First-principles data

formula	system	theory	e²qQ/h for ¹¹B [MHz]	net spin within the atom's Voronoi cell [electrons]
c-boron nitride	Cr(B) defect, charge 0, spin 3/2, about C2v symmetry, nucleus: B with 4 N at 1.49 to 1.58 Å, 2.64 Å from the atom with the most spin, mean of 2 alike	r2SCAN on HSE06 geometries	0.35	0.017